At the DFT (r2SCAN) level, Fe2AlSi4 (Fmm2) shows a density of 4.80 g/cm³, a cohesive energy of 4.46 eV/atom and a states at Fermi level of 0.174 per eV per atom. At the DFT (r2SCAN) level, PbZr3O2 (C2/m) shows a density of 8.37 g/cm³, an energy above competing phases of 50 meV/atom, a cohesive energy of 6.28 eV/atom and a states at Fermi level of 0.19 per eV per atom. At the hybrid DFT (HSE06) level, calcium silicon nitride (Cmce) shows a calculated least direct gap of 3.42 eV. As measured, CaSiN2 (orthorhombic, Pbca) has an optical gap of 4.16 eV (approximate value, diffuse reflection spectrum). At the DFT (r2SCAN) level, ScMo2N3 (P3m1) shows an energy of formation of -1.0 eV per atom. According to r²SCAN+rVV10, IrAsO5 (P21212) has a volume of 10 Å³ per atom. At the DFT (r2SCAN) level, Li2ZnBe2O4 (Cm) shows a volume of 10 Å³ per atom. According to r²SCAN+rVV10, Sn2GeAs4 (I-42m) has a calculated least direct gap of 0.54 eV. According to r²SCAN+U, Al2WO6 (P42/mnm) has an energy of formation of -2.9 eV per atom. According to DFT (r2SCAN), LiMgCo3Sn3 (C2/m) has a volume of 17 Å³ per atom. According to r²SCAN+rVV10, Bi2Ni2S5 (C2/m) has a density of 6.48 g/cm³, an energy above competing phases of 101 meV/atom and a cohesive energy of 3.74 eV/atom. According to DFT (PBEsol), NiMnN2 (I-42d) has an energy of formation of -0.2 eV per atom. At the DFT (r2SCAN) level, WGa (Fd-3m) shows a volume of 15 Å³ per atom. At the DFT (r2SCAN) level, Y4CoSi2 (Pm) shows a largest atomic moment of 1.33 μB, a magnetisation of 0.00 T, a size of the spin polarisation at Fermi level of 0.00 % and a lead of parallel spins over the best other order of -69 meV per magnetic atom. According to DFT (r2SCAN), FeRu (P63/mmc) has a volume of 13 Å³ per atom. At the DFT (r2SCAN) level, Ca2Sc2O5 (Pnnm) shows a net moment of 0.0 μB per atom. According to DFT (r2SCAN), BaYCuO3 (P63/mmc) has a density of 5.54 g/cm³, an energy above competing phases of 253 meV/atom and a cohesive energy of 5.56 eV/atom.